| Crystal | Space group | Theory | Formation energy [eV/atom] |
|---|---|---|---|
| Nb2RuPd | P4/mmm | r2SCAN | -0.23 |
| YMgAl4 | Immm | r2SCAN | -0.28 |
| rhombohedral Ga<sub>2</sub>Au<sub>2</sub>Mg<sub>2</sub>Ba | R-3m | r2SCAN | -0.57 |
| MgCu | R-3m | r2SCAN | -0.06 |
| monoclinic Pt<sub>5</sub>B<sub>2</sub> | C2/c | r2SCAN | -0.19 |
| Ti3Rh4Zn | R-3m | r2SCAN | -0.81 |
| orthorhombic Fe<sub>2</sub>OF<sub>3</sub> | Pmn2<sub>1</sub> | r²SCAN+U | -2.29 |
| Cu9(PO4)8 | P-1 | r2SCAN | -1.58 |
| K3ZnB5O10 | P21/c | r2SCAN | -2.45 |
| Y2RuSi | P21/m | r2SCAN | -0.64 |
| tetragonal AlCuCaGe<sub>2</sub> | I-4m2 | r2SCAN | -0.38 |
| tetragonal Ni<sub>6</sub>As | P4/mmm | r2SCAN | -0.03 |
| Ca2LaAg2Sn2 | R-3m | r2SCAN | -0.57 |
| triclinic C<sub>30</sub>H<sub>28</sub>Co<sub>2</sub>N<sub>6</sub>O<sub>10</sub> | P-1 | r²SCAN+rVV10 | -0.33 |
| monoclinic SnBi<sub>2</sub>F<sub>8</sub> | C2/m | r2SCAN | -2.48 |
| monoclinic ordered SiSe<sub>1.5</sub>S<sub>0.5</sub> | Cm | r²SCAN+rVV10 | -0.55 |
| Ac2NSeBr | C2/m | r²SCAN+rVV10 | -2.09 |
| rhombohedral ReTlCl<sub>6</sub> | R-3 | r²SCAN+rVV10 | -1.00 |
| Sr2Cu3ZnSn4 | P-4m2 | r2SCAN | -0.37 |
| orthorhombic PtCo<sub>3</sub>V<sub>2</sub> | Cmmm | r2SCAN | -0.15 |
| tetragonal ordered SrPd<sub>2</sub>Ga<sub>1.5</sub>Al<sub>0.5</sub> | P-4m2 | r2SCAN | -0.76 |
| tetragonal Hg<sub>2</sub>BaO<sub>2</sub>Cl<sub>2</sub> | P4/mbm | r2SCAN | -1.52 |
| Fr2SnO3 | Cmcm | r2SCAN | -1.68 |
| tetragonal NbMnO<sub>4</sub> | I-4m2 | r²SCAN+U | -2.53 |
| Ca2Ni4InSb3 | P-4m2 | r2SCAN | -0.53 |
| SnHCl3 | P21/c | r²SCAN+rVV10 | -0.95 |
| tetragonal MgBiO<sub>2</sub>F | P4mm | r2SCAN | -2.38 |
| cubic Pb<sub>3</sub>CaCs<sub>4</sub>F<sub>12</sub> | Im-3m | r2SCAN | -2.95 |
| orthorhombic PbH<sub>2</sub>F<sub>4</sub> | Fddd | r2SCAN | -2.06 |
| orthorhombic BiYbSr<sub>2</sub>Li<sub>3</sub>Sb<sub>2</sub> | Amm2 | r²SCAN+rVV10 | -1.04 |
| orthorhombic Ni<sub>2</sub>HfSc<sub>3</sub> | Pmc2<sub>1</sub> | r2SCAN | -0.33 |
| Cs<sub>3</sub>HSe<sub>2</sub>O<sub>8</sub> phase III | - | r2SCAN | -1.39 |